Calculated properties

Q: What does r²SCAN with HSE06 band edges + a polaron self-interaction correction give for Hf at the Sc position (HfSc) in ordered Sc0.125Al0.875N (space group Cm) (ordered phase of the alloy) (remark: this method missed its lab check on levels)?
A: The zero phonon line (hole capture at charge 0) is 4.80 eV, the relaxation energy (hole capture at charge 0) is 0.69 eV, the mean phonon energy (hole capture at charge 0) is 80 meV, the lower bound on the Huang Rhys factor (hole capture at charge 0) is 8.5, the classical barrier to nonradiative capture (hole capture at charge 0) is 6.18 eV and the emission width at 300 K (hole capture at charge 0) is 0.58 eV.

Q: What does r²SCAN+rVV10 give for lutetium-doped Al0.83Sc0.17N, rocksalt phase, doping level 16.7% of cation sites (0 GPa, Al32Sc8Lu8N48 quasirandom supercell, single configuration) (remark: not checked against measurements)?
A: The lattice constant a is 4.269 Å.

Task: estimate the DD-PBE0 result for an O vacancy in amorphous In-Ga-Zn oxide (In:Ga:Zn = 1:3:6) (154-atom sample no. 2) (remark: a learned potential made the glass; not checked against measurements; corrected for the glass's own relaxation).
Answer: transition level below conduction band (+2/0, between each charge's most stable site) 0.22 eV

Task: estimate the harmonic transition-state theory on rev-vdW-DF2 result for c-[C(CHC)CH(O)CHCHCHCH]* + O* → c-[C(CHC)CH(O)CCHCHCH]* + OH* on Ru(10-15) (remark: this method missed its lab check on barriers).
Answer: log10 of the forward rate constant in s⁻¹ (200 °C, per site at unit coverages) -6.5, log10 of the forward rate constant in s⁻¹ (300 °C, per site at unit coverages) -3.1, log10 of the forward rate constant in s⁻¹ (400 °C, per site at unit coverages) -0.8 and log10 of the backward rate constant in s⁻¹ (300 °C, per site at unit coverages) 4.0

Q: What does transition-state theory on ωB97M-V//r²SCAN+rVV10 give for the reaction O-H* + TiCl4 → O-TiCl3* + HCl at a full inhibitor layer of butanethiol (bound by BuSH + OH* → C4H9S* + H2O; 2.7 per nm²) on amorphous TiO2 with 4.1 OH per nm² (1.46 nm² cell, gas at 10 Pa) (remark: not checked against measurements; an unconfirmed saddle; one patch of a glass that a learned potential made; the separated products may be too high; with estimated vibrations)?
A: The log10 of the net rate per site in s⁻¹, ignoring competing reactions (150 °C) is 0.8, the log10 of the net rate per site in s⁻¹, ignoring competing reactions (250 °C) is 3.1 and the log10 of the net rate per site in s⁻¹, ignoring competing reactions (350 °C) is 4.1.

Task: estimate the r²SCAN + one-dimensional multiphonon theory with HSE06 coupling result for As on O's site in monoclinic HfO2 (space group P21/c) (on the O site with 3 Hf neighbours at a mean 2.08 Å, net spin 0 μB at charge +5 and 1 μB at charge +4, in a metastable form at charge +4) (remark: it has rearranged away from the named sites; one charge is never the lowest (negative U); the host also self-traps holes; the repulsion is overstated; such values missed their lab check badly, and real capture can be far faster).
Answer: direct multiphonon capture cross-section at 300 K (hole capture at charge +4) 2.1e-23 cm²

Task: estimate the scalar-relativistic MP2 result for an isolated neutral Ge–Y atom pair (lowest-lying state found, measured from the free-atom dissociation limit) (remark: not checked against measurements; less sure, as one determinant describes the pair poorly).
Answer: interaction energy (1.6 Å apart) 11.49 eV

Q: What does ωB97M-V/SMD//B3LYP-D4 with no outer waters give for [Cu(C2F3O2)(H2O)5]+ (solvent: water) (octahedral, doublet, ligand bound by 1 carboxyl O; ligand, in any protonation state: trifluoroacetate)?
A: The HOMO energy is -10.924 eV, the LUMO energy (may be a diffuse state) is -0.921 eV, the continuum solvation energy is -381.4 kJ/mol and the dipole moment (about the center of mass) is 22.35 D.

Task: estimate the r²SCAN ΔSCF result for an O atom (neighbours Ga at 1.83 Å (which has 5 O), In at 2.11 Å (5 O), In at 2.20 Å (6 O)) in amorphous InGaZnO4 (cooled at 3 K/ps) (defect-free, quenched sample 1) (remark: not checked against measurements; a learned potential made the glass).
Answer: core-level O 1s binding-energy shift (relative to its element's mean in the defect-free film) -0.83 eV

Task: estimate the r²SCAN+rVV10 result for the reaction Mo(NMe2)4 → Mo(NMe2)3* + NMe2* (Mo(NMe2)4 = tetrakis(dimethylamido)molybdenum) on bare (001) face of TiSi2 in the C54 structure (Strukturbericht notation) (1.57 nm² periodic slab model) (remark: other bonds change too; the slab has a lower form).
Answer: Mo-N distance at the transition state (a bond that the reaction breaks) 4.12 Å and lower bound on the transition state's imaginary frequency 168 cm-1

Task: estimate the r²SCAN result for SiC (polytype 3C, space group F-43m, dopant In, Si-site dopant occupancy 6.25%, concentration 3.0×10²¹ cm⁻³) (neutral dopants in a periodic supercell, undoped r2SCAN lattice parameters) (remark: not checked against measurements).
Answer: mean linear lattice strain if the cell were freed 1.052 %, linear lattice strain per dopant density 3.48 Å³ and computed change in the band gap from the dopants' lattice strain alone 0.020 eV

Task: estimate the LAK on r²SCAN geometries result for a Zn atom (bonded to 5 O; 3.66 Å from the defect) at an O vacancy holding one H (charge -1; as H on metal; the missing O was bonded to 2 In and 2 Zn; nearest metals Zn at 1.9 Å, In at 1.9 Å, Zn at 2.3 Å, In at 2.6 Å and Zn at 3.7 Å) in amorphous In-Ga-Zn-O (In:Ga:Zn = 2:1:3) (remark: such values missed their lab check; a learned potential made the glass; it may ionize in a larger cell; metals trap two of the electrons, and in HSE06 such forms are almost never as stable as charge +1).
Answer: quadrupole coupling C_Q of ⁶⁷Zn 15.1 MHz

Task: estimate the ωB97M-V//PBE0-D3(BJ) result for gaseous Sb(NMe2) (remark: a ground state's spin is unsure).
Answer: energy of the broken-symmetry singlet relative to the triplet 6.9 kJ/mol

Q: What does PBEsol ΔSCF on r²SCAN+rVV10 geometries give for a C atom (bonded to 3 H and C) of intact adsorbed EtSH on clean AlN(10-10) (θ = 1.08 nm⁻²) (remark: its lab check passed, but had no case like this; at best metastable, as a reacted form is lower)?
A: The core-level C 1s binding energy (from the vacuum level of the adsorbate-free surface, calibrated to one measured line) is 290.41 eV.

Q: What does RPBE ΔSCF on r²SCAN+rVV10 geometries give for a surface Co atom (bonded to 9 Co, and to C of the adsorbate; 0.2 Å above the adsorbate-free surface's top heavy atom; one of 2 alike) beside intact adsorbed Mo(CO)6 on Co(0001) (clean surface) (θ = 1.19 nm⁻²) (remark: its lab check passed, but had no case like this; its calibration, in a metal, may not carry over; at best metastable, as a reacted form is lower; about the mean of a spin-split line)?
A: The core-level Co 2p3/2 binding energy (from the Fermi level, calibrated to one measured line) is 778.19 eV.

Task: estimate the r²SCAN result for Mo (space group Im-3m) (in uniaxial strain normal to (111), lateral lattice held) (remark: not checked against measurements; approximate; only a few wavevectors were tested).
Answer: true stress at the first instability (by a soft phonon) 34.9 GPa and engineering tensile strain at the first instability 14.8 %

Q: What does ωB97M-V/SMD//B3LYP-D4 with no outer waters give for [MoO2(C6H5O2)2] dissolved in water (distorted octahedral, singlet, ligand bound by 2 phenolic O and 2 phenolic OH, protonated at coordinated phenolic O ×2; ligand, in any protonation state: catecholate)?
A: The intrinsic atomic orbital charge on Mo is 1.86 e, the mean intrinsic atomic orbital charge per catecholate ligand is -0.33 e, the mean intrinsic atomic orbital charge per oxo ligand is -0.59 e and the intrinsic atomic orbital charge on the most positive H is 0.446 e.

Task: estimate the HSE06 on r²SCAN geometries result for an O atom (bonded to 3 In and 1 Ga; 3.05 Å from the defect) at an O vacancy (charge +2; the missing O was bonded to 3 In and 1 Ga; nearest metals Ga at 2.1 Å, In at 2.2 Å, In at 2.6 Å, In at 2.6 Å and Ga at 3.3 Å) in a-In-Ga-O (cation ratio In:Ga = 2:1) (remark: such values missed their lab check; a learned potential made the glass).
Answer: quadrupole coupling C_Q of ¹⁷O 4.18 MHz

Q: What does r²SCAN+rVV10 give for an antiparallel bilayer of HfSe2 on GaSe with its upper layer shifted 7/12 of the cell's long diagonal from AbbA AcB stacking (sites lettered from the bottom, anions in capitals, strained to a common lattice, AbbA BaC is at 1/3) (remark: not checked against measurements)?
A: The energy relative to AbbA BaC stacking is -1.67 meV per unit cell, the interlayer spacing between the facing atomic planes is 3.259 Å and the electrostatic potential step (vacuum above minus below) is -48.6 mV.

Q: What does transition-state theory on HSE06-D3(BJ)//r²SCAN+rVV10 give for the reaction O-H* + HfCp2Cl2 → O-Hf(C5H5)Cl2* + CpH (HfCp2Cl2 = dichlorobis(cyclopentadienyl)hafnium) on β-Si3N4(0001) with 6.0 OH and 6.0 NH per nm² (1.50 nm² cell, gas at 10 Pa) (remark: r2SCAN+rVV10 missed its lab check on sticking probabilities; the slab has a lower form; with estimated vibrations)?
A: The log10 of the rate constant of the reaction from the adsorbed state in s⁻¹ (250 °C) is -3.0.

Q: What does PBEsol ΔSCF on r²SCAN+rVV10 geometries give for a surface Ru atom (bonded to 6 Al and 4 Ru, and to I of the adsorbate; 0.1 Å above the adsorbate-free surface's top heavy atom; one of 2 alike) beside reacted HI (split into I (on Ru) and H (on Ru)) on clean RuAl(110) (θ = 1.00 nm⁻²) (remark: its lab check passed, but had no case like this; its calibration, in a metal, may not carry over; other products may be lower)?
A: The core-level Ru 3d5/2 binding energy (from the Fermi level, calibrated to one measured line) is 278.73 eV.

Task: estimate the r²SCAN result for cobalt disilicide (space group Fm-3m) (cubic fluorite phase, isotropic in-plane tensile strain in (100), stress-free along the normal).
Answer: volume change (at 0.8% biaxial strain) 0.6 %, volume change (at 2% biaxial strain) 1.7 %, volume change (at 4% biaxial strain) 3.8 %, volume change (at 6% biaxial strain) 6.2 %, volume change (at 8% biaxial strain) 8.8 % and volume change (at 10% biaxial strain) 11.7 %

Q: What does scalar-relativistic Hartree-Fock give for an isolated neutral Se–Cs atom pair (lowest-lying state found, measured from the free-atom dissociation limit) (remark: not checked against measurements)?
A: The interaction energy (0.7 Å apart) is 929.4 eV, the interaction energy (0.8 Å apart) is 567.6 eV, the interaction energy (0.9 Å apart) is 358.3 eV, the interaction energy (1 Å apart) is 236.5 eV, the interaction energy (1.1 Å apart) is 161.4 eV and the interaction energy (1.2 Å apart) is 112.0 eV.

Q: What does r²SCAN with HSE06 band edges give for Sn on Zr's site in ZrO2 (space group Pca21) (remark: the host's gap may be too narrow; the carriers probably lie mostly on the host's atoms)?
A: The transition level above valence band (0/-2) is 4.35 eV and the transition level below conduction band (0/-2) is 1.15 eV.

Task: estimate the r²SCAN with semicore states result for an O atom (bonded to 3 Ga at 1.90 to 2.00 Å) in amorphous Ga2O3 (non-defective cell, melt-quench realization 1) (remark: such values missed their lab check; a learned potential made the glass).
Answer: quadrupole coupling C_Q of ¹⁷O 5.55 MHz

Task: estimate the ωB97X-D3(BJ) result for gaseous COBr2 (name: carbonyl bromide).
Answer: Hirshfeld charge on the C atom 0.13 e, Hirshfeld charge on the O atom -0.19 e and Hirshfeld charge on each Br atom 0.03 e

Q: What does HSE06 ΔSCF on r²SCAN+rVV10 geometries give for a Si atom (bonded to O and 3 C) of intact adsorbed SiMe3(OH) on bare Si(100) slab with p(2×2) dimer buckling (θ = 0.85 nm⁻²) (remark: not checked against measurements; at best metastable, as a reacted form is lower)?
A: The core-level Si 2p3/2 binding-energy shift (relative to Si bonded to O and 3 C in gaseous SiMe3(OH)) is 0.60 eV.

Task: estimate the RPBE//rev-vdW-DF2 result for SiF2* on Ir(211) (remark: the same calculation in rev-vdW-DF2 missed its lab check on binding energies).
Answer: harmonic free energy of adsorption at 10 Pa (200 °C) -1.57 eV, harmonic free energy of adsorption at 10 Pa (300 °C) -1.32 eV and harmonic free energy of adsorption at 10 Pa (400 °C) -1.07 eV

Task: estimate the ωB97X-D3(BJ) result for the reactant-side complex (gas-phase ligand exchange, RhCl(CO)2 + SiH2I2 → RhI(CO)2 + SiH2ClI) (singlet spin state).
Answer: entropy at 298 K and 1 bar relative to the separated reactants -178.1 J/(mol K) and total Hirshfeld charge on the first reactant's atoms -0.12 e

Task: estimate the PBE0-D3(BJ) result for gaseous ReCp(CO)2(OH2).
Answer: dipole moment 4.77 D, HOMO energy -5.66 eV, computed HOMO-LUMO gap 4.29 eV, zero-point energy 335.1 kJ/mol, standard entropy at 298 K 446 J/(mol K) and harmonic wavenumber of the strongest infrared band 1973 cm-1

Q: What does LC-ωPBE-D3(BJ)/SMD//B3LYP-D4 give for the cleavage of the Si–C bond in Si(CH2SiH3)F2-CH2SiH3 (model cluster for SiC or SiCO) by aqueous OH⁻ (plus 3 explicit H2O, etchant conc. 1 M, proceeding associatively) (remark: this method missed its lab check)?
A: The Gibbs energy barrier at 25 °C (largest rise from the reactants or any minimum reached first) is 130.3 kJ/mol and the log10 of the Eyring rate per bond in s⁻¹ (25 °C, 1 mol/L of etchant) is -10.0.

Task: estimate the ωB97M-V//PBE0-D3(BJ) result for gaseous Pd(Me-amd)2 (Me-amd: N,N'-dimethylacetamidinato).
Answer: ground-state spin multiplicity 1